Task: estimate the r2SCAN+rVV10 result for a (1-20)-oriented surface of Cs3(P2O2F10)(PF6) (No. 2).
Answer: γ_surf 0.23 J m⁻²

Q: What does the Boltzmann equation for a metal (r2SCAN, scaled by Ziman's formula, with PBEsol's spin-orbit correction) give for YTh2H6 (No. 71) (spin-orbit: if heavy)?
A: The phonon-limited resistivity at 77 K from the Ziman formula (r2SCAN, including any spin-orbit correction) is 1.70 uOhm cm.

Experimentally, AgGaTe2 (I-42d) has a bulk modulus of 35.7 GPa (chalcopyrite).
Task: estimate the r2SCAN meta-GGA result for AgGaTe2 (I-42d).
Answer: bulk modulus K 46 GPa

Q: What does r2SCAN meta-GGA give for Li2BeF4 (No. 63)?
A: The bulk modulus K is 64 GPa.

Task: estimate the rev-vdW-DF2 result for BiPo2Te2 (No. 166).
Answer: E_form -0.07 eV/atom

Task: estimate the r2SCAN meta-GGA result for Ni2SbAs (Pmmn).
Answer: computed band gap 0.00 eV

Task: estimate the r2SCAN meta-GGA result for a (20-21)-oriented surface of CoNi3 (No. 194).
Answer: work function Φ 4.75 eV

Q: What does r2SCAN meta-GGA give for SrCa2Pt2Zn2P4 (P-3m1)?
A: The bulk modulus K is 88 GPa.

Q: What does r2SCAN meta-GGA give for LiLa2VO6 (No. 5)?
A: The volume per atom is 14.1 Å³/atom.

Task: estimate the r2SCAN meta-GGA result for Mg2Sb2Te5 (P-3m1).
Answer: rigidity modulus 16 GPa and elastic modulus 40 GPa

Q: What does r2SCAN+rVV10 give for C18H5 (No. 10)?
A: The volume per atom is 8.7 Å³/atom.

Q: What does r2SCAN meta-GGA give for β-BiNbO4?
A: The net magnetic moment μ is 0.00 Bohr magnetons per atom.